Calculated properties

Zn2TeSe in P-4m2, +0.5% biaxial strain in the (100) plane by HSE06@PBE → calculated smallest direct gap 1.637 eV; vs experiment: unstrained ZnSe0.5Te0.5 (alloy, F-43m): band gap 2.3 eV
Ga₂Al₂SbAs₃ in No. 42 by DFT-PBEsol → calculated smallest direct gap 0.680 eV
argutite (germanium(IV) oxide) by DFT-HSE06 → calculated smallest direct gap 3.915 eV; vs experiment: band gap 4.68 eV (rutile)
BiCl3, sheet, +0.8% uniaxial strain in its plane, at right angles to a shortest lattice vector by revPBE → calculated smallest direct gap 3.468 eV